First-principles data

Calculations on a substitutional Gd impurity at the Mg site in magnesium oxide (Fm-3m) with r²SCAN yield a number of unpaired electrons outside 4f shells in charge state +1 of 0.0 and a number of unpaired electrons outside 4f shells in charge state 0 of 1.